Computed values

SiMe2Cl2 adsorbed on bare α-Al2O3(0001), coverage 0.73 per nm², intact | HSE06-D3//r2SCAN+rVV10 (remark: not checked against measurements; at best metastable, as a reacted form is lower in r2SCAN+rVV10) | ΔE_ads (negative means binding): -1.27 eV
low-density a-InGaZnO4 model with ρ = 4.75 g·cm⁻³, O atom (bonded to 3 In and 1 Zn; 3.19 Å from the defect) at interstitial H (charge -1; as a hydroxyl; nearest metals In at 2.7 Å, In at 2.8 Å, In at 2.8 Å, Ga at 2.8 Å and Ga at 2.9 Å) | r²SCAN (remark: such values missed their lab check; a learned potential made the glass; it may ionize in a larger cell; metals trap two of the electrons, and in HSE06 such forms are almost never as stable as charge +1; includes a lasting rearrangement of the glass) | ¹⁷O quadrupolar coupling constant C_Q: 2.68 MHz | EFG asymmetry parameter η: 0.39
Gd-substituted wurtzite AlN (8.33% cation-site substitution), (0001) film at +1% biaxial strain, one quasi-random Al44Gd4N48 cell | r²SCAN (remark: not checked against measurements) | longitudinal acoustic velocity along c (open circuit): 9.45 km/s
a-Si3N4 slab terminated by NH2 (4.3 nm⁻²) and NH (4.3 nm⁻²), tetrakis(dimethylamido)hafnium adsorbed on a full inhibitor layer of dichlorodimethylsilane (bound by SiMe2Cl2 + H* → SiC2H6Cl* + HCl; 2.6 per nm²), less one molecule per cell,, 1.16 nm² cell | rev-vdW-DF2//r2SCAN+rVV10 (remark: not checked against measurements; one patch of a glass that a learned potential made; the slab has a lower form) | molecular adsorption energy (negative if bound): -0.77 eV